{"compound": "PdAuIn₄Sb₄(010) surface", "space_group": "C222, no. 21", "system": "5.9 Å thick film", "method": "PBEsol", "γ_surf [J m-2]": 0.48}
{"compound": "hcp Lu(0001) surface", "system": "8.2 Å thick film", "method": "MS2", "remark": "doubtful: it includes the strain energy of another functional's geometry", "γ_surf [J m-2]": 1.29}
{"compound": "merenskyite (PdTe₂)", "system": "(101̄0) facet, 10.6 Å thick film", "method": "PET-MAD-S 1.6 (machine-learned potential)", "γ_surf [J m-2]": 0.29}
{"compound": "LiAg₂Cd(110) surface", "space_group": "Fm3̄m, no. 225", "system": "4.6 Å thick film", "method": "PBEsol+D3(BJ)", "remark": "doubtful: it includes the strain energy of another functional's geometry", "γ_surf [J m-2]": 1.29}
{"compound": "FePd(112̄0) surface", "space_group": "R3̄m, no. 166", "system": "5.4 Å thick film", "method": "EAM (force field)", "γ_surf [J m-2]": 1.82}
{"compound": "YNbO4", "space_group": "P2/c", "system": "(001) surface, 7.9 Å film", "method": "PBEsol", "γ_surf [J m-2]": 0.99}
{"compound": "IrRh₂Al₃(001) surface", "space_group": "C2/m, no. 12", "system": "12.6 Å thick film", "method": "PBEsol", "γ_surf [J m-2]": 2.02}
{"compound": "orthorhombic PtSi(001) surface", "space_group": "Pnma, no. 62", "system": "8.9 Å thick film", "method": "BLYP", "remark": "doubtful: it includes the strain energy of another functional's geometry", "γ_surf [J m-2]": 0.91}
{"compound": "zinc-blende GaAs", "space_group": "F-43m", "system": "(110) surface, 8.0 Å film", "method": "WC", "γ_surf [J m-2]": 0.70, "measured": "surface energy 0.86 J/m² (zinc-blende, (110) face)"}
{"compound": "Cu", "space_group": "Fm-3m", "system": "(110) surface, 8.9 Å film", "method": "SevenNet-0 (machine-learned potential)", "γ_surf [J m-2]": 1.57, "measured": "Cu (Fm-3m): mean surface energy 1.6 J/m² (solid just below melting point, approximate)"}
{"compound": "NbTaC2", "space_group": "P4/mmm", "system": "(110) surface, 11.1 Å film", "method": "MACE-MPA-0 (machine-learned potential)", "γ_surf [J m-2]": 1.72}
{"compound": "CdZrCSe(112̄0) surface", "space_group": "P3m1, no. 156", "system": "6.0 Å thick film", "method": "LDA", "remark": "doubtful: it includes the strain energy of another functional's geometry", "γ_surf [J m-2]": 0.66}
{"compound": "NbP(110) surface", "space_group": "I4₁md, no. 109", "system": "3.5 Å thick film", "method": "PBE", "remark": "doubtful: it includes the strain energy of another functional's geometry", "γ_surf [J m-2]": 2.07}
{"compound": "fcc Sr(001) surface", "system": "15.0 Å thick film", "method": "PBE", "γ_surf [J m-2]": 0.34}
{"compound": "thortveitite-type Y₂Si₂O₇(110) surface", "system": "16.3 Å thick film", "method": "r2SCAN", "γ_surf [J m-2]": 1.13}
{"compound": "Mn₃Sn(0001) surface", "space_group": "P6₃/mmc, no. 194", "system": "4.2 Å thick film", "method": "MACE-MPA-0 (machine-learned potential)", "γ_surf [J m-2]": 1.15}
{"compound": "orthorhombic NiGe(010) surface", "space_group": "Pnma, no. 62", "system": "5.2 Å thick film", "method": "PET-OMat-S (machine-learned potential)", "γ_surf [J m-2]": 1.33}
{"compound": "SrCa₂F₆(101̄0) surface", "space_group": "P3̄m1, no. 164", "system": "13.6 Å thick film", "method": "PBEsol", "γ_surf [J m-2]": 0.73}
{"compound": "ordered Ge₀.₅Si₀.₅O₂(001) surface", "space_group": "P4̄2₁m, no. 113", "system": "11.1 Å thick film", "method": "LDA", "γ_surf [J m-2]": 2.87}
{"compound": "zircon-type HfSiO₄(110) surface", "system": "7.0 Å thick film", "method": "MACE-MPA-0 (machine-learned potential)", "γ_surf [J m-2]": 1.23}
{"compound": "MgSiN2", "space_group": "P3m1", "system": "(11-20) surface, 9.3 Å film", "method": "PBEsol", "γ_surf [J m-2]": 0.94}
{"compound": "MgSiO3", "space_group": "C2/m", "system": "(100) surface, 5.2 Å film", "method": "rigid-ion Morse (force field)", "γ_surf [J m-2]": 1.17}
{"compound": "ordered Sc₀.₂₅In₀.₅Ga₀.₂₅N(112̄0) surface", "space_group": "R3̄m, no. 166", "system": "8.0 Å thick film", "method": "SevenNet-l3i5+D3(BJ) (machine-learned potential)", "γ_surf [J m-2]": 1.85}
{"compound": "Sn4GeSeTe4", "space_group": "R3m", "system": "(11-20) surface, 6.5 Å film", "method": "PBEsol", "γ_surf [J m-2]": 0.43}